Compound & Case & Functional & Remark & Quadrupole coupling C_Q of ²H [MHz] & Field-gradient asymmetry η \\
\hline
gallium zinc oxide (amorphous, 5 Ga per 1 Zn) & H atom (neighbours Ga at 1.62 Å (which has 3 O), Ga at 2.13 Å (4 O); nearest O at 2.66 and 2.74 Å) at an O vacancy holding two H (charge 0; as two H on metals; the missing O was bonded to 3 Ga; nearest metals Ga at 1.8 Å, Ga at 2.1 Å, Ga at 2.2 Å, Ga at 3.1 Å and Zn at 3.4 Å) & r²SCAN & such values missed their lab check, which had only other elements; a learned potential made the glass & 0.071 & 0.16 \\